## Ni2Cu4In7Sn [Pm]
MACE-MPA-0 (machine-learned potential) results
remark: without LO-TO splitting
highest zone-center phonon: 207 cm-1

## Ba2PbTiO6 [#225], biaxially strained by +1% in the (001) plane
PBEsol results
remark: without LO-TO splitting
highest zone-center phonon: 718 cm-1